PBE+D3(BJ) gives a neutral Se-site vacancy (VSe) (site 1 of 4) in orthorhombic ordered W₀.₇₅Mo₀.₂₅Se₂ [Pmm2] (24-atom supercell) a mean outward shift of the defect site's first shell of neighbours of -0.079 Å and a largest shift of a host atom of 0.098 Å.

DFT-PBE predicts that a neutral B vacancy in BNbO4 [I41/amd] (36-atom cell, from the pure elements) has a formation energy of 10.70 eV.

DFT-r2SCAN predicts that a neutral O-site vacancy (VO) (site 2 of 2) in rhombohedral AlIn₂O₆Y [R3] (40-atom cell, μi = μi(pure element)) has a formation energy of 4.95 eV.

DFT-PBEsol predicts that the (010) face of orthorhombic IrO₄Ru [Cmmm] (6.3 Å slab) has a surface energy of 1.46 J/m².

DFT-PBEsol predicts that a neutral Pt vacancy (site 2 of 3) in PdPtGe [P1] (27-atom cell) has a density of states within about 0.4 eV of the Fermi level of 0.251 states/eV per atom.

PET-OMAD-S (machine-learned potential) predicts that the (010) face of orthorhombic MgPbS₂ [Pmmn] (17.1 Å slab) has a surface energy of 0.18 J/m².

PBE0@PBE predicts that the (110) face of monoclinic Ga₂O₃ (6.0 Å slab) (remark: doubtful: the cells may differ in a second way, such as a distortion that only some of them made, so their differences needn't come from the stated change) has a calculated smallest direct gap of 4.722 eV. When bulk Ga2O3 (β, C2/m) is measured, the smallest direct gap is 4.9 eV (ARPES).

SevenNet-l3i5 (machine-learned potential) gives monoclinic GeSiTi [C2/c] a volume of 15.1 Å³ per atom.